compound  case  method  remark  result
amorphous InGaZnO4 (cooled at 270 K/ps)  O atom (bonded to 2 In and 2 Zn; 3.71 Å from the defect) at interstitial H (charge -1; as a hydroxyl; nearest metals Ga at 2.4 Å, In at 2.5 Å, Zn at 2.6 Å, In at 2.7 Å and Zn at 2.7 Å)  r2SCAN meta-GGA  such values missed their lab check; a learned potential made the glass; it may ionize in a larger cell; metals trap two of the electrons, and in HSE06 such forms are almost never as stable as charge +1; includes a lasting rearrangement of the glass  nuclear quadrupole coupling constant C_Q of ¹⁷O -2.99 MHz; quadrupolar asymmetry parameter ηQ 0.85
amorphous InZnO_x (In/Zn = 1/2)  O atom (bonded to 2 In and 2 Zn; to 2 In and 1 Zn without the defect; 2.53 Å from the defect) at interstitial H (charge -1; as a hydroxyl; nearest metals Zn at 2.5 Å, Zn at 2.5 Å, Zn at 2.6 Å, Zn at 2.6 Å and In at 2.7 Å)  LAK on r²SCAN geometries  such values missed their lab check; a learned potential made the glass; it may ionize in a larger cell; metals trap two of the electrons, and in HSE06 such forms are almost never as stable as charge +1  nuclear quadrupole coupling constant C_Q of ¹⁷O 2.68 MHz
amorphous In-Ga-Zn oxide (In:Ga:Zn = 1:1:2)  O atom (bonded to 1 Ga and 2 Zn at 1.89 to 1.95 Å), defect-free, quenched sample 4  LAK on r²SCAN geometries  such values missed their lab check; a learned potential made the glass  nuclear quadrupole coupling constant C_Q of ¹⁷O 4.49 MHz
amorphous In-Ga-Zn oxide (In:Ga:Zn = 1:3:2)  O atom (bonded to 1 In and 3 Zn at 1.95 to 2.10 Å), defect-free, quenched sample 1  r²SCAN with semicore states  such values missed their lab check; a learned potential made the glass  nuclear quadrupole coupling constant C_Q of ¹⁷O 3.14 MHz
amorphous In-Ga-Zn oxide (In:Ga:Zn = 3:1:1)  O atom (bonded to 2 In and 2 Zn; 3.83 Å from the defect) at interstitial H (charge +1; as a hydroxyl; nearest metals In at 2.5 Å, Zn at 2.6 Å, In at 2.8 Å, In at 2.8 Å and Zn at 2.8 Å)  r2SCAN meta-GGA  such values missed their lab check; a learned potential made the glass; includes a lasting rearrangement of the glass  nuclear quadrupole coupling constant C_Q of ¹⁷O 2.69 MHz; quadrupolar asymmetry parameter ηQ 0.67
amorphous In-Ga-Zn oxide (In:Ga:Zn = 1:3:6)  O atom (bonded to 1 Ga and 3 Zn; 2.99 Å from the defect) at an O vacancy holding two H (charge 0; as two H on metals; the missing O was bonded to 1 Ga and 3 Zn; nearest metals Ga at 1.9 Å, Zn at 2.0 Å, Zn at 2.0 Å, Zn at 2.3 Å and Ga at 3.4 Å)  HSE06 on r²SCAN geometries  such values missed their lab check; a learned potential made the glass  nuclear quadrupole coupling constant C_Q of ¹⁷O -2.89 MHz
amorphous In-Ga-Zn oxide (In:Ga:Zn = 2:1:3)  O atom (bonded to 3 In and 2 Zn; 3.70 Å from the defect) at interstitial H (charge -1; as a hydroxyl; nearest metals Zn at 2.5 Å, Zn at 2.6 Å, In at 2.7 Å, In at 2.9 Å and Zn at 2.9 Å)  r2SCAN meta-GGA  such values missed their lab check; a learned potential made the glass; it may ionize in a larger cell; metals trap two of the electrons, and in HSE06 such forms are almost never as stable as charge +1  nuclear quadrupole coupling constant C_Q of ¹⁷O 1.21 MHz; quadrupolar asymmetry parameter ηQ 0.53
amorphous 2:2:1 indium-gallium-zinc oxide  O atom (bonded to 2 In and 1 Ga; 2.51 Å from the defect) at interstitial H (charge -1; as H on metal; nearest metals In at 1.9 Å, In at 2.0 Å, Ga at 2.8 Å, Ga at 3.0 Å and In at 3.3 Å)  LAK on r²SCAN geometries  such values missed their lab check; a learned potential made the glass; usually not the lowest form at this charge  nuclear quadrupole coupling constant C_Q of ¹⁷O 4.95 MHz
amorphous InZnO_x (In/Zn = 5/1)  O atom (bonded to 4 In; 3.11 Å from the defect) at an O vacancy (charge +2; the missing O was bonded to 3 In and 1 Zn; nearest metals Zn at 2.5 Å, In at 2.6 Å, In at 2.7 Å, In at 2.7 Å and In at 3.0 Å)  LAK on r²SCAN geometries  such values missed their lab check; a learned potential made the glass  nuclear quadrupole coupling constant C_Q of ¹⁷O 1.30 MHz
amorphous InZnO_x (In/Zn = 1/5)  O atom (bonded to 1 In and 3 Zn; 2.86 Å from the defect) at an O vacancy (charge 0; the missing O was bonded to 4 Zn; nearest metals Zn at 1.5 Å, Zn at 1.8 Å, Zn at 2.0 Å, Zn at 2.4 Å and Zn at 3.2 Å)  HSE06 on r²SCAN geometries  such values missed their lab check; a learned potential made the glass  nuclear quadrupole coupling constant C_Q of ¹⁷O -1.65 MHz
amorphous In-Ga-Zn oxide (In:Ga:Zn = 10:1:1)  O atom (bonded to 3 In and 1 Zn; 3.20 Å from the defect) at an O vacancy holding two H (charge +2; as one H on metal and a hydroxyl; the missing O was bonded to 2 In, 1 Ga and 1 Zn; nearest metals In at 2.1 Å, Zn at 2.2 Å, In at 2.2 Å, Ga at 2.4 Å and Ga at 3.7 Å)  r2SCAN meta-GGA  such values missed their lab check; a learned potential made the glass  nuclear quadrupole coupling constant C_Q of ¹⁷O -1.66 MHz; quadrupolar asymmetry parameter ηQ 0.65
amorphous InGaO_x (In/Ga = 2/1)  O atom (bonded to 2 In and 1 Ga; 2.90 Å from the defect) at an O vacancy holding one H (charge +1; as H on metal; the missing O was bonded to 2 In and 1 Ga; nearest metals In at 1.9 Å, In at 2.1 Å, Ga at 2.6 Å, Ga at 3.1 Å and Ga at 3.3 Å)  HSE06 on r²SCAN geometries  such values missed their lab check; a learned potential made the glass  nuclear quadrupole coupling constant C_Q of ¹⁷O 5.47 MHz
amorphous GaZnO_x (Ga/Zn = 1/2)  O atom (bonded to 1 Ga and 2 Zn; 2.91 Å from the defect) at interstitial H (charge -1; as H on metal; nearest metals Zn at 1.6 Å, Zn at 1.6 Å, Zn at 2.6 Å, Zn at 2.8 Å and Zn at 3.5 Å)  r2SCAN meta-GGA  such values missed their lab check; a learned potential made the glass; usually not the lowest form at this charge; includes a lasting rearrangement of the glass  nuclear quadrupole coupling constant C_Q of ¹⁷O 3.12 MHz; quadrupolar asymmetry parameter ηQ 0.28
amorphous InGaO_x (In/Ga = 3/1)  O atom (bonded to 3 In and 1 Ga; 3.95 Å from the defect) at interstitial H (charge -1; as H on metal; nearest metals In at 1.8 Å, In at 1.9 Å, Ga at 2.8 Å, Ga at 3.2 Å and In at 3.5 Å)  r2SCAN meta-GGA  such values missed their lab check; a learned potential made the glass; usually not the lowest form at this charge  nuclear quadrupole coupling constant C_Q of ¹⁷O 2.51 MHz; quadrupolar asymmetry parameter ηQ 0.24
amorphous InZnO_x (In/Zn = 1/1)  O atom (bonded to 1 In and 3 Zn; 2.58 Å from the defect) at an O vacancy holding two H (charge 0; as two H on metals; the missing O was bonded to 4 In; nearest metals In at 2.1 Å, In at 2.2 Å, In at 2.2 Å, In at 2.3 Å and Zn at 3.5 Å)  HSE06 on r²SCAN geometries  such values missed their lab check; a learned potential made the glass  nuclear quadrupole coupling constant C_Q of ¹⁷O -1.20 MHz
amorphous InGaO_x (In/Ga = 1/5)  O atom (bonded to 1 In and 2 Ga; 2.70 Å from the defect) at interstitial H (charge -1; as H on metal; nearest metals Ga at 1.7 Å, Ga at 1.8 Å, Ga at 2.3 Å, Ga at 2.8 Å and In at 3.3 Å)  r2SCAN meta-GGA  such values missed their lab check; a learned potential made the glass; usually not the lowest form at this charge  nuclear quadrupole coupling constant C_Q of ¹⁷O 5.26 MHz; quadrupolar asymmetry parameter ηQ 0.42
amorphous 1:2:1 indium-gallium-zinc oxide  O atom (bonded to 1 In, 1 Ga and 1 Zn; 3.99 Å from the defect) at an O vacancy holding two H (charge +2; as one H on metal and a hydroxyl; the missing O was bonded to 1 Ga and 3 Zn; nearest metals Zn at 1.8 Å, Zn at 1.9 Å, Zn at 2.1 Å, Ga at 2.4 Å and In at 3.4 Å)  HSE06 on r²SCAN geometries  such values missed their lab check; a learned potential made the glass  nuclear quadrupole coupling constant C_Q of ¹⁷O 4.33 MHz
amorphous GaZnO_x (Ga/Zn = 1/5)  O atom (bonded to 1 Ga and 2 Zn at 1.81 to 1.96 Å), no defects, quench #1  r²SCAN with semicore states  such values missed their lab check; a learned potential made the glass; the sign means little, as η is near 1  nuclear quadrupole coupling constant C_Q of ¹⁷O -4.61 MHz
In2O3 (amorphous)  O atom (of a hydroxyl; neighbours In at 2.23 Å (which has 6 O), In at 2.26 Å (6 O), In at 2.29 Å (6 O); H at 0.973 Å; 0.97 Å from the defect) at interstitial H (charge -1; as a hydroxyl; nearest metals In at 2.7 Å, In at 2.9 Å, In at 2.9 Å, In at 3.0 Å and In at 3.2 Å)  HSE06 on r²SCAN geometries  such values missed their lab check; a learned potential made the glass; the structure isn't a minimum in HSE06; it may ionize in a larger cell; metals trap two of the electrons, and in HSE06 such forms are almost never as stable as charge +1; includes a lasting rearrangement of the glass  nuclear quadrupole coupling constant C_Q of ¹⁷O -5.70 MHz; quadrupolar asymmetry parameter ηQ 0.05
amorphous 2:1:2 indium-gallium-zinc oxide  O atom (bonded to 1 In, 1 Ga and 2 Zn at 1.84 to 2.34 Å), no defects, quench #3  r2SCAN meta-GGA  such values missed their lab check; a learned potential made the glass  nuclear quadrupole coupling constant C_Q of ¹⁷O 3.92 MHz; quadrupolar asymmetry parameter ηQ 0.87
amorphous In-Ga-Zn oxide (In:Ga:Zn = 5:1:3)  O atom (bonded to 3 In and 1 Zn; 2.64 Å from the defect) (the lower in coupling of 2 such) at an O vacancy holding one H (charge +1; as H on metal; the missing O was bonded to 3 In and 1 Ga; nearest metals Ga at 1.8 Å, In at 2.2 Å, In at 2.3 Å, In at 2.3 Å and In at 3.4 Å)  r2SCAN meta-GGA  such values missed their lab check; a learned potential made the glass  nuclear quadrupole coupling constant C_Q of ¹⁷O -3.00 MHz; quadrupolar asymmetry parameter ηQ 0.77
amorphous In-Zn oxide (In:Zn = 1:3)  O atom (bonded to 1 In and 3 Zn; to 1 In and 4 Zn without the defect; 3.83 Å from the defect) at interstitial H (charge -1; as H on metal; nearest metals In at 2.0 Å, In at 2.1 Å, Zn at 2.4 Å, Zn at 2.6 Å and Zn at 2.7 Å)  LAK on r²SCAN geometries  such values missed their lab check; a learned potential made the glass; usually not the lowest form at this charge  nuclear quadrupole coupling constant C_Q of ¹⁷O 1.96 MHz
amorphous GaZnO_x (Ga/Zn = 5/1)  O atom (bonded to 3 Ga; 3.39 Å from the defect) (the higher in coupling of 2 such) at an O vacancy (charge +2; the missing O was bonded to 2 Ga and 1 Zn; nearest metals Ga at 2.0 Å, Zn at 2.4 Å, Ga at 2.9 Å, Ga at 3.0 Å and Ga at 3.1 Å)  HSE06 on r²SCAN geometries  such values missed their lab check; a learned potential made the glass; includes a lasting rearrangement of the glass  nuclear quadrupole coupling constant C_Q of ¹⁷O 6.15 MHz
amorphous InGaO_x (In/Ga = 1/1)  O atom (bonded to 1 In and 2 Ga; 3.58 Å from the defect) at interstitial H (charge +1; as a hydroxyl; nearest metals In at 2.6 Å, In at 2.7 Å, Ga at 2.8 Å, In at 2.8 Å and Ga at 2.9 Å)  LAK on r²SCAN geometries  such values missed their lab check; a learned potential made the glass  nuclear quadrupole coupling constant C_Q of ¹⁷O 5.19 MHz